Calculated properties

3C-SiC (F-43m), Zn on Si's site, 3C polytype, charge +1, spin 3/2, about Td symmetry
functional: PBEsol on HSE06 geometries
total spin-up minus spin-down population of the C atoms: 2.56 electrons
total spin-up minus spin-down population of the Si atoms: 0.23 electrons
total spin-up minus spin-down population of the Zn atoms: 0.21 electrons